Calculated properties

## amorphous In-Ga oxide (In:Ga = 1:1), O atom (bonded to 2 In and 1 Ga; 3.51 Å from the defect) at an O vacancy (charge +2; the missing O was bonded to 1 In and 2 Ga; nearest metals Ga at 2.1 Å, In at 2.3 Å, Ga at 2.4 Å, Ga at 3.0 Å and In at 3.5 Å)
LAK on r2SCAN geometries results
remark: such values missed their lab check; a learned potential made the glass
quadrupole coupling C_Q of ¹⁷O: 4.90 MHz

## a-Ga₂O₃, O atom (bonded to 3 Ga; 3.65 Å from the defect) at an O vacancy holding one H (charge -1; as H on metal; the missing O was bonded to 3 Ga; nearest metals Ga at 1.6 Å, Ga at 1.9 Å, Ga at 2.1 Å, Ga at 3.2 Å and Ga at 3.4 Å)
r2SCAN results
remark: such values missed their lab check; a learned potential made the glass; metals trap two of the electrons
quadrupole coupling C_Q of ¹⁷O: 5.58 MHz
field-gradient asymmetry η: 0.30

## amorphous oxide of Ga and Zn in the atomic ratio 1:1, O atom (bonded to 1 Ga and 2 Zn; to 1 Ga and 3 Zn without the defect; 2.42 Å from the defect) at interstitial H (charge +1; as a hydroxyl; nearest metals Zn at 2.3 Å, Zn at 2.4 Å, Zn at 2.4 Å, Zn at 2.6 Å and Ga at 3.6 Å)
LAK on r2SCAN geometries results
remark: such values missed their lab check; a learned potential made the glass; the sign means little, as η is near 1
quadrupole coupling C_Q of ¹⁷O: -3.50 MHz

## amorphous In-Ga-Zn oxide (In:Ga:Zn = 1:4:1), O atom (bonded to 3 Ga; 3.71 Å from the defect) at an O vacancy holding one H (charge -1; as H on metal; the missing O was bonded to 2 Ga and 1 Zn; nearest metals Ga at 1.3 Å, Ga at 1.7 Å, Zn at 2.1 Å, Ga at 3.0 Å and Ga at 3.5 Å)
r2SCAN results
remark: such values missed their lab check; a learned potential made the glass; metals trap two of the electrons, and in HSE06 such forms are almost never as stable as charge +1
quadrupole coupling C_Q of ¹⁷O: 5.20 MHz
field-gradient asymmetry η: 0.44

## amorphous Ga-Zn oxide (Ga:Zn = 2:1), O atom (bonded to 2 Ga and 1 Zn; 3.23 Å from the defect) at interstitial H (charge -1; as H on metal; nearest metals Ga at 1.6 Å, Ga at 2.5 Å, Zn at 2.6 Å, Ga at 2.9 Å and Ga at 3.1 Å)
HSE06 on r2SCAN geometries results
remark: such values missed their lab check; a learned potential made the glass; usually not the lowest form at this charge
quadrupole coupling C_Q of ¹⁷O: -2.41 MHz

## amorphous mixed oxide of indium, gallium and zinc in the atomic proportions 2:1:3, O atom (bonded to 1 In, 1 Ga and 1 Zn; 3.00 Å from the defect) at an O vacancy holding one H (charge -1; as H on metal; the missing O was bonded to 2 In and 2 Zn; nearest metals In at 1.4 Å, In at 2.3 Å, Zn at 2.4 Å, Zn at 3.1 Å and Zn at 3.1 Å)
HSE06 on r2SCAN geometries results
remark: such values missed their lab check; a learned potential made the glass; it may ionize in a larger cell; metals trap two of the electrons, and in HSE06 such forms are almost never as stable as charge +1
quadrupole coupling C_Q of ¹⁷O: 5.09 MHz

## amorphous oxide of Ga and Zn in the atomic ratio 5:1, O atom (bonded to 3 Ga; 3.51 Å from the defect) at interstitial H (charge -1; as a hydroxyl; nearest metals Ga at 2.5 Å, Zn at 2.5 Å, Ga at 2.6 Å, Ga at 2.7 Å and Ga at 2.9 Å)
HSE06 on r2SCAN geometries results
remark: such values missed their lab check; a learned potential made the glass; metals trap two of the electrons
quadrupole coupling C_Q of ¹⁷O: 5.32 MHz

## amorphous mixed oxide of indium, gallium and zinc in the atomic proportions 3:2:1, O atom (bonded to 1 In, 1 Ga and 1 Zn; 3.22 Å from the defect) at interstitial H (charge -1; as a hydroxyl; nearest metals Ga at 2.4 Å, In at 2.7 Å, Ga at 2.8 Å, Ga at 3.0 Å and Ga at 3.0 Å)
LAK on r2SCAN geometries results
remark: such values missed their lab check; a learned potential made the glass; metals trap two of the electrons, and in HSE06 such forms are almost never as stable as charge +1
quadrupole coupling C_Q of ¹⁷O: 4.61 MHz

## amorphous oxide of In and Ga in the atomic ratio 2:1, O atom (bonded to 3 In and 1 Ga; 3.50 Å from the defect) at an O vacancy with one H 4.1 Å away (charge -1; as H on metal; the missing O was bonded to 1 In and 2 Ga; the metals nearest to the vacant site are In at 1.6 Å, In at 1.6 Å, In at 2.9 Å, In at 3.2 Å and Ga at 3.5 Å)
LAK on r2SCAN geometries results
remark: such values missed their lab check; a learned potential made the glass; metals trap two of the electrons, and in HSE06 such forms are almost never as stable as charge +1
quadrupole coupling C_Q of ¹⁷O: -4.26 MHz

## amorphous In-Zn oxide (In:Zn = 5:1), O atom (bonded to 4 In at 2.07 to 2.38 Å), defect-free, quenched sample 4
r2SCAN results
remark: such values missed their lab check; a learned potential made the glass
quadrupole coupling C_Q of ¹⁷O: 2.81 MHz
field-gradient asymmetry η: 0.21

## amorphous oxide of In and Ga in the atomic ratio 1:5, O atom (bonded to 2 In and 2 Ga; 3.83 Å from the defect) at an O vacancy holding two H (charge +2; as one H on metal and a hydroxyl; the missing O was bonded to 3 Ga; nearest metals Ga at 1.9 Å, Ga at 1.9 Å, Ga at 3.1 Å, Ga at 3.8 Å and Ga at 3.9 Å)
HSE06 on r2SCAN geometries results
remark: such values missed their lab check; a learned potential made the glass
quadrupole coupling C_Q of ¹⁷O: 2.01 MHz

## amorphous mixed oxide of indium, gallium and zinc in the atomic proportions 3:1:1, O atom (bonded to 3 In and 1 Ga at 1.98 to 2.27 Å), pristine structure from quench run 7
r2SCAN results
remark: such values missed their lab check; a learned potential made the glass
quadrupole coupling C_Q of ¹⁷O: 2.81 MHz
field-gradient asymmetry η: 0.32